When the (110) face of RhBi₃ (Im-3) is calculated with r2SCAN, the r2SCAN molecular adsorption energy of CH₄ is -0.11 eV.

When the (01-12) face of Pd₂₀Te₇ (R-3) is calculated with r2SCAN, the r2SCAN molecular adsorption energy of CH₄ is -0.18 eV.

We ran r2SCAN on the (10-10) surface of Li2PtSi3 (P63/mmc) and found that its r2SCAN molecular adsorption energy of CH₄ is -0.09 eV.

When the (110) face of Pr₃Pt₃Sb₄ (I-43d) is calculated with r2SCAN, the r2SCAN molecular adsorption energy of CH₄ is -0.27 eV.